At the DFT (PBEsol) level, the (010) surface of SnGe3Te4 (space group Cm) (6.3 Å film) shows an average nearest-neighbor distance of 2.711 Å, a slab thickness between the outermost nuclei of 4.293 Å and a shortest interatomic contact of 2.563 Å.

According to DFT (PBEsol), PtNiGa2(110) surface (space group P4/mmm) (8.5 Å thick film) has an average nearest-neighbor distance of 2.498 Å, a slab thickness between the outermost nuclei of 6.694 Å and a shortest interatomic contact of 2.405 Å.

According to DFT (PBEsol), AgInS2(11-20) surface (space group P3m1) (8.2 Å thick film) has an average nearest-neighbor distance of 2.432 Å, a slab thickness between the outermost nuclei of 7.175 Å and a shortest interatomic contact of 2.351 Å.

According to DFT (PBEsol), WGeSi(100) surface (space group I4mm) (6.5 Å thick film) has an average nearest-neighbor distance of 2.577 Å, a slab thickness between the outermost nuclei of 5.119 Å and a shortest interatomic contact of 2.526 Å.

According to DFT (PBEsol), stannite Cu2CdGeSe4(100) surface (14.3 Å thick film) has an average nearest-neighbor distance of 2.372 Å, a slab thickness between the outermost nuclei of 14.47 Å and a shortest interatomic contact of 2.236 Å.

At the DFT (PBEsol) level, the (11-20) surface of GaAlPSb (space group P3m1) (16.4 Å film) shows an average nearest-neighbor distance of 2.431 Å, a slab thickness between the outermost nuclei of 15.50 Å and a shortest interatomic contact of 2.317 Å.

According to DFT (PBE), tetragonal ZrO2(100) surface (16.3 Å thick film) has an average nearest-neighbor distance of 2.059 Å, a slab thickness between the outermost nuclei of 14.87 Å and a shortest interatomic contact of 2.020 Å.

According to DFT (PBE), PtRu2GaAl2(100) surface (space group Cmmm) (4.2 Å thick film) has an average nearest-neighbor distance of 2.597 Å, a slab thickness between the outermost nuclei of 2.299 Å and a shortest interatomic contact of 2.577 Å.

According to DFT (PBE), the (101) surface of CaFe2P2 (space group I4/mmm) (10.7 Å film) (remark: doubtful) has an average nearest-neighbor distance of 2.333 Å, a slab thickness between the outermost nuclei of 9.744 Å and a shortest interatomic contact of 2.142 Å.

At the PBE+D3(BJ) level, a 2D slab of CuSe (space group Pmmn) (2-layer slab) shows an average nearest-neighbor distance of 2.412 Å, a thickness between the outermost atoms of 10.10 Å and a mean layer spacing of 6.374 Å.

At the DFT (PBEsol) level, the (100) surface of ZrNiSi2 (space group Pmn21) (3.9 Å film) shows an average nearest-neighbor distance of 2.405 Å, a slab thickness between the outermost nuclei of 2.283 Å and a shortest interatomic contact of 2.283 Å.

At the DFT (PBEsol) level, PdNiSi4(11-20) surface (space group R-3m) (3.9 Å thick film) shows an average nearest-neighbor distance of 2.352 Å, a slab thickness between the outermost nuclei of 2.251 Å and a shortest interatomic contact of 2.284 Å.

According to DFT (PBE), the (100) surface of BaFe2PAs (space group I4mm) (3.9 Å film) (remark: doubtful) has an average nearest-neighbor distance of 2.417 Å, a slab thickness between the outermost nuclei of 3.242 Å and a shortest interatomic contact of 2.122 Å.

At the DFT (PBEsol) level, Ga4AlP5(11-20) surface (space group R3m) (7.7 Å thick film) shows an average nearest-neighbor distance of 2.332 Å, a slab thickness between the outermost nuclei of 6.247 Å and a shortest interatomic contact of 2.318 Å.

According to DFT (PBEsol), ZrCuSiAs(100) surface (space group P4/nmm) (5.5 Å thick film) has an average nearest-neighbor distance of 2.516 Å, a slab thickness between the outermost nuclei of 3.980 Å and a shortest interatomic contact of 2.407 Å.

According to DFT (PBE), Sc2GaN3(10-10) surface (space group P-3m1) (10.9 Å thick film) has an average nearest-neighbor distance of 2.066 Å, a slab thickness between the outermost nuclei of 9.839 Å and a shortest interatomic contact of 1.909 Å.

According to DFT (PBEsol), B1 LiCl(001) surface (7.7 Å thick film) has an average nearest-neighbor distance of 2.490 Å and a slab thickness between the outermost nuclei of 5.181 Å.

According to DFT (PBE), PbCdSTe(11-20) surface (space group R3m) (4.3 Å thick film) has an average nearest-neighbor distance of 2.613 Å, a slab thickness between the outermost nuclei of 2.856 Å and a shortest interatomic contact of 2.481 Å.

According to DFT (PBE), the (11-20) surface of CdHgSTe (space group P3m1) (8.9 Å film) has an average nearest-neighbor distance of 2.592 Å, a slab thickness between the outermost nuclei of 7.585 Å and a shortest interatomic contact of 2.490 Å.

According to rev-vdW-DF2, a 2D slab of SnPtSe4 (space group C2/m) (2-layer slab) has an average nearest-neighbor distance of 2.569 Å, a thickness between the outermost atoms of 8.704 Å and a mean layer spacing of 5.662 Å.

According to DFT (PBE), the (010) surface of PdNi3Si4 (space group P21/m) (8.5 Å film) has an average nearest-neighbor distance of 2.276 Å, a slab thickness between the outermost nuclei of 6.835 Å and a shortest interatomic contact of 2.210 Å.

At the r²SCAN+D3(BJ) level, a 2D slab of VOCl (space group Pmmn) (2-layer slab) shows an average nearest-neighbor distance of 2.098 Å, a thickness between the outermost atoms of 13.15 Å and a mean layer spacing of 7.917 Å.

According to DFT (PBEsol), LiGaS2(010) surface (space group Pna21) (15.8 Å thick film) has an average nearest-neighbor distance of 2.296 Å, a slab thickness between the outermost nuclei of 14.39 Å and a shortest interatomic contact of 2.152 Å.

According to DFT (PBE), the (100) surface of YFe2B2 (space group I4/mmm) (5.4 Å film) has an average nearest-neighbor distance of 2.104 Å, a slab thickness between the outermost nuclei of 3.628 Å and a shortest interatomic contact of 1.805 Å.

At the DFT (PBEsol) level, Ge7C(010) surface (space group Cm) (7.6 Å thick film) shows an average nearest-neighbor distance of 2.203 Å, a slab thickness between the outermost nuclei of 7.051 Å and a shortest interatomic contact of 1.892 Å.

At the DFT (PBEsol) level, the (110) surface of MnP-type NiSi (space group Pnma) (8.4 Å film) shows an average nearest-neighbor distance of 2.212 Å, a slab thickness between the outermost nuclei of 7.379 Å and a shortest interatomic contact of 2.139 Å.

According to DFT (PBEsol), Cs2RbI3(110) surface (space group I4/mmm) (7.5 Å thick film) has an average nearest-neighbor distance of 3.675 Å, a slab thickness between the outermost nuclei of 3.773 Å and a shortest interatomic contact of 3.580 Å.

At the DFT (PBE) level, Zr3Ti2VC6(010) surface (space group C2/m) (14.3 Å thick film) shows an average nearest-neighbor distance of 2.142 Å, a slab thickness between the outermost nuclei of 12.71 Å and a shortest interatomic contact of 1.998 Å.

At the rev-vdW-DF2 level, a sheet of BP (space group P63/mmc) (2 layers) shows an average nearest-neighbor distance of 1.854 Å, a thickness between the outermost atoms of 3.590 Å and a mean layer spacing of 3.587 Å.

According to DFT (PBE), the (101) surface of MnSi2 (space group I4/mcm) (5.4 Å film) (remark: doubtful) has an average nearest-neighbor distance of 2.337 Å, a slab thickness between the outermost nuclei of 4.005 Å and a shortest interatomic contact of 2.261 Å.

According to DFT (PBEsol), CoPd(10-10) surface (space group R-3m) (3.8 Å thick film) has an average nearest-neighbor distance of 2.448 Å, a slab thickness between the outermost nuclei of 2.831 Å and a shortest interatomic contact of 2.304 Å.

According to PBE+D3(BJ), a 2D slab of AlCl3 (space group C2/m) (2-layer slab) has an average nearest-neighbor distance of 2.332 Å, a thickness between the outermost atoms of 8.582 Å and a mean layer spacing of 5.906 Å.